Computed values

Task: estimate the DFT-PBE result for Hf2TiGeO8 in Cm.
Answer: length of lattice vector a 10.96 Å, unit cell dimension b 3.924 Å and unit-cell parameter c 7.662 Å

Q: What does DFT-PBEsol give for a neutral Ti vacancy in β-TiCl3 in P63/mcm (24-atom cell) (remark: doubtful: the average over energy may be far from the value at the Fermi level itself, and can even change the other way)?
A: The D(E) averaged from about 0.4 eV below to about 0.4 eV above EF is 0.103 states/eV per atom.